Formula & Space group & Case & Functional & Remark & Result \\
\hline
gaseous Ta(NEtMe)2⁻ & - & triplet, anion of: bis(ethylmethylamido)tantalum & B2GP-PLYP-D3(BJ)//ωB97X-D3(BJ) & the singlet is spin-contaminated, so the true gap is probably about twice this; a ground state's spin is unsure; spin-contaminated & ΔE_elec(singlet − triplet) 0.07 eV \\
gas-phase dissociative ionization e⁻ + Me2C=CH2 → CH3C(CH)CH3 + H⁺ + 2 e⁻ & - & parent molecule: isobutene & r²SCAN-D4//ωB97X-D3(BJ) & - & minimum energy thermochemically required for the reaction at 0 K 18.16 eV \\
HF/α-MoO3(010) adsorption system, bare surface & - & adsorbed without dissociation, 0.77/nm² & rev-vdW-DF2//r²SCAN+rVV10 & not checked against measurements & energy of adsorption, negative when adsorption is favorable -0.19 eV \\
the gas-phase ion-pair formation e⁻ + SO2Br2 → SOBr2⁺ + O⁻ + e⁻ & - & - & r²SCAN-D4//ωB97X-D3(BJ) & not checked against measurements & minimum energy thermochemically required for the reaction at 0 K 12.63 eV \\
the gas-phase dissociation PbOCl → PbCl + O & - & - & B2GP-PLYP-D3(BJ)//ωB97X-D3(BJ) & not checked against measurements & BDE at 0 K 2.57 eV \\
a-SiOC (9 at.% C, H-free, Si42C10O64 supercell) & - & reaction Si-C + H2 → Si-H + H-C of one molecule with one Si-C bond, at one 1.98 Å bond picked for a low transition state and for a low product, with the attacked Si bonded to 3 O and 1 C, and the leaving C to 4 Si at angles of 108°, 108° and 120° to the bond & PBE0-D3(BJ) on r²SCAN+rVV10 geometries & barely checked against measurements; the glass is a bond-switching model; other bonds change too; probably about 0.2 eV too low, to judge by coupled cluster on molecules & energy of the transition state with respect to the separated reactants (free molecule and glass) 1.68 eV; Ea (from the molecule's lowest state next to the bond) 1.83 eV \\
the gas-phase reaction CH3OH → HCHO + H2 & - & - & PBE0-D3(BJ) & the same calculation in ωB97M-V missed its lab check on main-group barriers & activation enthalpy at 298 K (one step) 361.0 kJ mol⁻¹; entropy of activation at 298 K and 1 bar for a single step -5 J/(mol K) \\
gaseous CrOI2 & - & name: diiodooxochromium & ωB97M-V//ωB97X-D3(BJ) & not checked against measurements; a ground state's spin is unsure; spin-contaminated & adiabatic ionization energy (AIE) 9.57 eV \\
am-HfO2 with a surface OH concentration of 6.7 per nm² & - & C atom (bonded to H, O and C, and to O of the surface) of intact adsorbed butanal, adsorbed at a surface density of 0.84 × 10¹⁴ per cm² & r²SCAN ΔSCF on r²SCAN+rVV10 geometries & its lab check passed, but had no case like this; one small patch, and a learned potential made the glass; a bond of the surface opens & binding energy Eb of the carbon 1s level with respect to the vacuum level of the surface without adsorbates (calibrated to one measured line) 292.31 eV \\
zirconium nitride (ZrN) & #225 & Ti replacing Zr & optB86b-vdW on r²SCAN geometries & not checked against measurements & Ti impurity formation energy, referenced to bulk Ti and bulk Zr 0.44 eV \\
aqueous cleavage of the Ga-O bond of Ga(OH)2(H2O)-OZn(OH)(H2O)2 (a cluster model of an oxide of In, Ga, Zn or Sn, such as IGZO or ITO) by water & - & hydrolysis pathway, in pure water, 3 extra water molecules treated explicitly & B3LYP-D4/C-PCM & this method missed its lab check; the metal has fewer neighbors than in many solids, so may react far more easily than its film; the metal may hold too few waters; ωB97M-V's barriers on metals are below measured ones; forms with a further bridge, which can be much lower, were left out & Gibbs free energy rise ΔG (25 °C, between the two barrier-defining points of ωB97M-V) 51.6 kJ mol⁻¹ \\
gas-phase dissociative electron attachment e⁻ + SiHMe2 → SiHMe⁻ + CH3 & - & - & r²SCAN-D4//ωB97X-D3(BJ) & not checked against measurements & minimum energy thermochemically required for the reaction at 0 K 1.91 eV \\
HfO2 in the antipolar Pbca structure, dual-substituted on the cation sublattice with 12.5% Sc and 12.5% Nb & - & σ = 0, single SQS configuration, Hf24Sc4Nb4O64 & r²SCAN+rVV10 & - & average effective coordination number of Sc 6.7; mean bond length at Sc sites 2.157 Å; average effective coordination number of Hf 6.8; mean bond length at Hf sites 2.130 Å; average effective coordination number of Nb 6.6; mean bond length at Nb sites 2.047 Å \\
GeBr⁺ formation from gas-phase GeBrI (e⁻ + GeBrI → GeBr⁺ + I + 2e⁻) & - & - & r²SCAN-D4//ωB97X-D3(BJ) & not checked against measurements & minimum energy thermochemically required for the reaction at 0 K 10.19 eV \\
a free-standing (010) film of 6 cation layers cut from non-polar orthorhombic (Pbcn) Hf0.5Zr0.5O2 & - & indexed on a 4.9 × 5.7 × 5.2 Å cell, Hf and Zr in alternate planes, bare & HSE06 on r²SCAN+rVV10 geometries & this method missed its lab check; the k-mesh can miss a band edge & bulk-referenced ionization potential on the side with the higher vacuum level 8.76 eV; bulk-referenced IP of the surface with the lower vacuum energy 8.45 eV \\
amorphous InGaZnO4 quenched at 3 K/ps & - & In atom (bonded to 6 O; 3.84 Å from the defect) at interstitial H (charge +1; as a hydroxyl; nearest metals Zn at 2.4 Å, Zn at 2.4 Å, In at 2.6 Å, Zn at 2.7 Å and In at 2.9 Å) & DFT-r2SCAN & not checked against measurements; a learned potential made the glass; without the cell's charged background, about 0.2 eV higher per unit of positive charge; with the core hole its sign may differ & initial-state chemical shift of the In 1s binding energy from its mean in the defect-free film -0.07 eV; change in the atom's initial-state In 1s binding energy on introducing the defect 0.02 eV \\
rutile tin dioxide & #136 & Co replacing Sn & DD-RSH-CAM & - & minimum Co–O interatomic distance in charge state -1 2.02 Å; displacement of Co from the lattice site in charge state -1 0.00 Å; minimum Co–O interatomic distance in charge state -2 2.11 Å; displacement of Co from the lattice site in charge state -2 0.00 Å \\
amorphous GaZnO_x (Ga/Zn = 1/5) & - & O atom (bonded to 4 Zn at 2.00 to 2.07 Å), defect-free quenched configuration #1 & HSE06 on r²SCAN geometries & such values missed their lab check; a learned potential made the glass & ¹⁷O QCC (C_Q) -4.01 MHz \\
Ge(001)-(2×1) with all other surface sites capped by H & - & reaction GeH4(g) → GeH3* + H* (dissociative adsorption) at the two atoms of one dimer (bare Ge and bare Ge), cell cross-section 2.56 nm² parallel to the surface & HSE06-D3(BJ)//r²SCAN+rVV10 with a ωB97M-V cluster correction & not checked against measurements & adsorption energy before reaction (negative if bound) -0.44 eV; reaction energy ΔE, separated reactants → product -1.93 eV \\
bare (0001) surface of α-Al2O3 & - & N atom (bonded to 2 C, and to Al of the surface) of intact adsorbed pyridine, adsorbed at a surface density of 0.73 × 10¹⁴ per cm² & PBEsol ΔSCF on r²SCAN+rVV10 geometries & not checked against measurements; less sure, as electrons probably drifted into a level that the hole pulls down & core-level N 1s binding-energy shift (relative to N bonded to 2 C in gaseous pyridine) 1.34 eV \\
the gas-phase dissociative ionization e⁻ + GaMe(iPr) → Ga(iPr) + CH3⁺ + 2 e⁻ & - & - & ωB97M-V//ωB97X-D3(BJ) & not checked against measurements & minimum energy thermochemically required for the reaction at 0 K 11.16 eV \\
zincblende indium phosphide & #216 & native P interstitial, charge 0, spin 1/2, about Cs symmetry, nucleus: In with 5 P at 2.53 to 2.93 Å, 2.93 Å from the atom with the most spin, mean of 2 alike & DFT-HSE06 & the isotropic part lacks core polarization & ¹¹⁵In isotropic hyperfine constant -37.3 MHz; axial component of the ¹¹⁵In hyperfine tensor, (A∥ − a_iso)/2 -5.96 MHz \\
Ru replacing Al at the (101)[010] STGB in θ-CuAl2 & - & solute concentration at the boundary of 1 atom/0.92 nm² & DFT-r2SCAN & not checked against measurements; a lower structure of the clean boundary exists & Rice-Wang embrittlement energy per solute atom, signed negative for embrittlers and positive for cohesion enhancers, solute at its lowest-energy site on either fracture surface 0.47 eV; change in work of separation per area, solute in the most favourable surface site on either side of the fracture 0.08 J/m²; E(solute at its most stable site on either fracture surface) − E(solute substituted in bulk CuAl2) -0.06 eV \\
electron-impact ion-pair formation from gas-phase ReO2(NH2) giving ReO(NH2)⁺ and O⁻ & - & - & PBE0-D3(BJ)//ωB97X-D3(BJ) & not checked against measurements & minimum energy thermochemically required for the reaction at 0 K 13.57 eV \\
4H-SiC (P63mc) with N on 0.781% of the C sites (3.8×10²⁰ cm⁻³) & - & periodic array of neutral dopants, site beside 4 Si (hexagonal), at the undoped r2SCAN lattice, site symmetry 3m, no spin-orbit coupling & LAK on r²SCAN geometries & the same calculation in HSE06 missed its lab check; another form is close in energy, and other methods may prefer it & electron effective mass from the plasma frequency (undoped host, rigid bands, same n) 0.422 m0; unscreened intraband plasma energy ħω_p of the dopant-free host with the Fermi level rigidly shifted to the same electron density 1.11 eV \\
dehydrated a-SiO2 surface carrying free OH groups (1.4 per nm²) alongside strained, exposed Si atoms & - & O atom (in C5H7O2; bonded to C, and to Si of the surface; O-C 1.27 Å, O-surface Si 1.92 Å) of reacted acetylacetone (enol) (split into C5H7O2 (on Si) and H (on O)), adsorbed at a surface density of 0.69 × 10¹⁴ per cm² & r²SCAN on r²SCAN+rVV10 geometries & one small patch, and a learned potential made the glass; the surface is metastable, as it has a lower form; other products may be lower & Bader atomic charge q(O) in the electronic ground state -1.29 e; final-state partial charge on O from Bader analysis, including the charge of the core hole -0.78 e; adsorbate's uptake of Bader electrons in response to core ionisation (overstates the charge transfer) 0.12 \\
Cu & Fm-3m & Ir on Cu's site at the extrinsic stacking fault on (111) & DFT-r2SCAN & not checked against measurements & ΔE_seg (site adjacent to the fault plane, nearest position, negative = segregation favored) 0.027 eV; segregation energy at the lowest-energy site near the fault (negative = bound) 0.009 eV \\
bare W(110) & - & reaction butanal → C4H7O* + H* (by C-H scission), 1.13 nm² cell, gas at 10 Pa & transition-state theory on optB88-vdW//r²SCAN+rVV10 & r2SCAN+rVV10 missed its lab check on sticking probabilities; assumes that the H is carried off & common logarithm of the net per-site reaction rate in s⁻¹ at 150 °C, competition from other reactions ignored 4.5; common logarithm of the net per-site reaction rate in s⁻¹ at 250 °C, competition from other reactions ignored 4.4; common logarithm of the net per-site reaction rate in s⁻¹ at 350 °C, competition from other reactions ignored 4.4; common logarithm of the net per-site reaction rate in s⁻¹ at 450 °C, competition from other reactions ignored 4.4 \\
Si(001)–SiO2 interface model 3 & - & Si atom (bonded to 1 F at 1.59 Å, 1 O at 1.62 Å and 2 Si at 2.33 to 2.36 Å; bonded to the added F; 0.8 Å into the Si from the interface) at a Si dangling bond (backed by two Si and one O) with added F (charge 0; 0.2 Å into the Si from the interface) in a stack & DFT-HSE06 & one small model of the interface & ground-state Si partial charge from intrinsic atomic orbitals 1.12 e \\
Σ3(55-4)/(-1-18)[1-10] asymmetric tilt GB in bcc Nb & - & - & PBEsol + Landauer transport & the same calculation in r2SCAN missed its lab check & specific resistance 0.465 fΩ m²; mean electron reflectance with the (55-4) grain as the incident side 46.5 %; mean electron reflectance with the (-1-18) grain as the incident side 47.9 %; area-normalised Landauer conductance, G/A 1.014 ×10¹⁵ S/m² \\
bcc Mo/fcc Rh heterointerface with Mo(110) ∥ Rh(111) as the contact planes & - & stack given from the bottom upwards, 5:6 matched surface cells, coherency strain up to 2.2%, azimuthal misorientation 19° between successive crystals' close-packed rows & PBEsol + Landauer transport & the same calculation in r2SCAN missed its lab check; an idealized interface & specific resistance 1.04 fΩ m²; ⟨R⟩ for electrons impinging from the bottom Mo lead 48.8 %; R̄ (incident from top Rh) 73.7 %; area-normalised Landauer conductance, G/A 0.5899 ×10¹⁵ S/m² \\
clean GaN(000-1) 2x2, Ga adatom model & - & neutral C atom on N's site, cell cross-section 1.05 nm² parallel to the surface & r²SCAN+rVV10 & the polar slab has an unscreened field & mean length of the C atom's bonds to the host (in the top atomic layer (a site that bears an adatom)) 1.98 Å; mean length of the C atom's bonds to the host (in the top atomic layer (a threefold site)) 1.88 Å; avg. C-host bond length (C in atomic layer 3) 2.04 Å; mean length of the C atom's bonds to the host (in the fifth atomic layer) 1.98 Å \\